DFT results

We ran HSE06 on a neutral Au vacancy (6-fold site) in La3Au8In3 (C2/m) (28-atom cell, from the pure elements) (remark: doubtful: it includes the strain energy of another functional's geometry) and found that its formation energy is 0.98 eV.
When a neutral Pt vacancy (site 1 of 4) in Ti2Pt9Zn (P4/mmm) (24-atom cell, from the pure elements) is calculated with AM05 (remark: doubtful: it includes the strain energy of another functional's geometry), the formation energy is 2.04 eV.
When a neutral Rh vacancy (site 1 of 2) in Rh3Cu (I4/mmm) (32-atom cell, Cu-rich) is calculated with PBEsol, the formation energy is 2.49 eV.
We ran SOGGA on a neutral Sb-on-Ru antisite in HfRuSb (F-43m) (24-atom cell, from the pure elements) and found that its formation energy is 0.76 eV.
We ran PBEsol on the V<sub>Pd</sub><sup>×</sup> defect in MgPdCuO<sub>4</sub> (Imma, no. 74) (28-atom cell, from the pure elements) and found that its formation energy is 4.16 eV.
When a neutral Pt vacancy (site 1 of 5) in Pt5Cu3 (P1) (24-atom cell, Cu-rich) is calculated with HSE06 (remark: doubtful: it includes the strain energy of another functional's geometry), the formation energy is 1.40 eV.
We ran r2SCAN+SOC on the V<sub>In</sub><sup>×</sup> defect (site 3 of 5) in In<sub>12</sub>GaSn<sub>3</sub> (P4/mmm, no. 123) (32-atom cell, from the pure elements) (remark: doubtful: it includes the strain energy of another functional's geometry) and found that its formation energy is 0.04 eV.
When the V<sub>Si</sub><sup>×</sup> defect in ScZrSi (P4/nmm, no. 129) (24-atom cell, from the pure elements) is calculated with vdW-DF-cx (remark: doubtful: it includes the strain energy of another functional's geometry), the formation energy is 3.33 eV.
We ran optB88-vdW on a neutral Sr vacancy in SrAuF4 (I4/mcm) (24-atom cell, from the pure elements) (remark: doubtful: it includes the strain energy of another functional's geometry) and found that its formation energy is 10.14 eV.
We ran PET-OMAD-S (machine-learned potential) on a neutral Ba vacancy (3-fold site) in Ba2ZnAsSb (P21/m) (30-atom cell, from the pure elements) and found that its formation energy is 4.04 eV.
We ran PBEsol on the V<sub>Ca</sub><sup>×</sup> defect in a sheet of Ca<sub>2</sub>MnBr<sub>6</sub> (27-atom cell, from the pure elements) and found that its formation energy is 6.13 eV.
We ran vdW-DF2 on the H<sub>i</sub><sup>×</sup> defect in YPtZnAl<sub>2</sub> (I4mm, no. 107) (25-atom cell, from the pure elements) (remark: doubtful: it includes the strain energy of another functional's geometry) and found that its formation energy is 0.55 eV.
When the V<sub>Si</sub><sup>×</sup> defect in Sc<sub>3</sub>Cu<sub>4</sub>Si<sub>2</sub> (P-62m, no. 189) (27-atom cell, from the pure elements) is calculated with rev-vdW-DF2 (remark: doubtful: it includes the strain energy of another functional's geometry), the formation energy is 2.43 eV.
When the Cu<sub>P</sub><sup>×</sup> defect in Cu<sub>7</sub>P (Fm-3m, no. 225) (32-atom cell, P-rich) is calculated with PBEsol, the formation energy is -0.16 eV.
When the V<sub>Ag</sub><sup>×</sup> defect (14-fold site) in Mg<sub>3</sub>Ag<sub>4</sub>Al (R-3m, no. 166) (32-atom cell, from the pure elements) is calculated with HSE06 (remark: doubtful: it includes the strain energy of another functional's geometry), the formation energy is 0.82 eV.
When a neutral S vacancy (site 1 of 3) in a sheet of Nb2RhS6 (45-atom cell, from the pure elements) is calculated with PET-MAD-S 1.6 (machine-learned potential), the formation energy is 1.44 eV.
When the V<sub>Hf</sub><sup>×</sup> defect in C15 HfCr<sub>2</sub> (24-atom cell, Hf-rich) is calculated with mBEEF, the formation energy is 5.31 eV.
We ran HSE06+D3(BJ) on a neutral Hf vacancy (next to 3 S and 3 Se) in Hf2TiSSe5 (P3m1) (36-atom cell, from the pure elements) (remark: doubtful: it includes the strain energy of another functional's geometry) and found that its formation energy is 7.16 eV.
When the F<sub>i</sub><sup>×</sup> defect in Pb<sub>8</sub>S<sub>3</sub>Se<sub>3</sub>Te<sub>2</sub> (Pm, no. 6) (32-atom cell, from the pure elements) is calculated with PBEsol, the formation energy is -1.94 eV.
We ran PBEsol on the V<sub>Zn</sub><sup>×</sup> defect (site 5 of 6) in CdZn<sub>6</sub>Te<sub>7</sub> (R3m, no. 160) (42-atom cell, from the pure elements) (remark: doubtful) and found that its formation energy is 2.21 eV.
We ran HSE06 on the V<sub>Si</sub><sup>×</sup> defect in Ta<sub>2</sub>RuSi<sub>2</sub> (C2/m, no. 12) (30-atom cell, from the pure elements) (remark: doubtful: it includes the strain energy of another functional's geometry) and found that its formation energy is 3.68 eV.
We ran AM05 on the Fe<sub>Zn</sub><sup>×</sup> defect in TiFe<sub>4</sub>Zn (F-43m, no. 216) (24-atom cell, from the pure elements) (remark: doubtful: it includes the strain energy of another functional's geometry) and found that its formation energy is 0.33 eV.
We ran PBEsol on the V<sub>Si</sub><sup>×</sup> defect (14-fold site) in Ti<sub>2</sub>NbSi<sub>6</sub> (C222, no. 21) (36-atom cell, from the pure elements) and found that its formation energy is 3.23 eV.
We ran PET-MAD-S 1.6 (machine-learned potential) on the V<sub>N</sub><sup>×</sup> defect (next to 3 Mg and 3 Nb) in Mg<sub>4</sub>ZrNb<sub>3</sub>N<sub>8</sub> (R-3m, no. 166) (32-atom cell, from the pure elements) and found that its formation energy is 3.24 eV.